DFT results

When the Ga(Si) defect in BaAlSi (P-6m2) (25% Ga doping) is calculated with DFT (r2SCAN), the density of states within about 0.4 eV of the Fermi level is 0.475 states/eV per atom.
We ran DFT (r2SCAN) on In2AlAsSb2 (F222) and found that its density of states within about 0.4 eV of the Fermi level is 0.361 states/eV per atom.